DFT results

BaLa2O2 (space group I4/mmm) | DFT-HSE06 | theoretical band gap Eg: 0.0 eV
ScHfPd6 (space group P4/mmm), Cd_Pd defect (next to 4 Hf and 8 Pd), site fraction 1/24 | r²SCAN+rVV10 (remark: doubtful: the average over energy may be far from the value at the Fermi level itself, and can even change the other way) | near-Fermi-level density of states (DOS, window half-width ≈ 0.4 eV): 0.153 states/eV per atom
VW3Cr4 (110) (space group P4/mmm), 6.3 Å thick film | SevenNet-l3i5 (machine-learned potential) | γ_surf: 3.6 J/m2
Ir4Rh (10-11) (space group R-3m), 9.3 Å thick film | HSE12s | work function φ: 5.2 eV
cubic perovskite strontium ferrate(IV), Co_Fe defect, site fraction 1/8 | vdW-DF2 | near-Fermi-level density of states (DOS, window half-width ≈ 0.4 eV): 0.318 states/eV per atom | spin polarisation of the electronic states near the Fermi level: -37.18 % | highest spin moment of any atom: 2.735 Bohr magnetons
BaZnAl2 (space group R-3m) | DFT-HSE06 (remark: doubtful: it includes the strain energy of another functional's geometry) | enthalpy of formation: -0.2 eV per atom
TaNi3Pd3Al (space group Fmm2) | DFT-PBEsol | enthalpy of formation: -0.5 eV per atom
orthorhombic lanthanum indate, Si_In defect, site fraction 1/8 | DFT-HSE06 | theoretical largest energy gap near the Fermi level: 4.048 eV | theoretical occupied-unoccupied gap: 0.000 eV